Formula & Symmetry & Case & Theory & Theoretical band gap [eV] \\
\hline
Li2Ta2SeS3 & P3m1, No. 156 & - & r²SCAN & 0.83 \\
VPt5 & P4/mmm, No. 123 & - & PBEsol+DMFT & 0.00 \\
MgCd2Zn2Se5 & R3m, No. 160 & - & HSE06 & 1.99 \\
RbHS & P21/m, No. 11 & - & rSCAN & 3.49 \\
Cu2Rh3Al5 & P4/mmm, No. 123 & - & WC & 0.00 \\
CaSnS2 & P21/m, No. 11 & in the unit cell of SrSnS2 & HSE06 & 1.02 \\
Ga2AlSb3 & P3m1, No. 156 & - & HSE06 & 0.80 \\
TlCdRhI6 & P312, No. 149 & - & HSE06 & 1.94 \\
In4AlN5 & Imm2, No. 44 & - & HISS & 1.74 \\
SO2 & P212121, No. 19 & shear strain of +1.5% between the [001] and [010] directions & PBEsol+D3(BJ) & 2.87 \\
Mg2Zn5S7 & R3m, No. 160 & in the unit cell of Mg2Cd5S7 & mTASK & 3.53 \\
Zn4Se3Te & Pmm2, No. 25 & - & RS-DDH & 2.31 \\